Simulation summary

When the gas-phase reaction SiCpCl3 → SiCl3 + Cp is calculated with PBE0-D3(BJ), the shortest Si-C separation between the reactant's central atom and its leaving ligand is 1.872 Å, the longest silicon-carbon distance to the departing ligand in the reactant is 3.561 Å, the total Wiberg-Mayer bond order to the leaving ligand is 0.89, the inverse compliance constant of the breaking bond is 263 N/m, the Q_Bader(L), L = leaving ligand, reactant geometry is -0.63 e and the vertical electronic dissociation energy (unrelaxed fragments) is 374 kJ/mol.